Compound & Symmetry & System & Theory & Electron work function [eV] \\
\hline
intermetallic Zr₄FeGa(110) surface & P4/mcc & 4.6 Å thick film & N12 & 3.1 \\
intermetallic ScVFe₂(110) surface & P4/mmm & 10.3 Å thick film & vdW-DF3-opt2 & 4.3 \\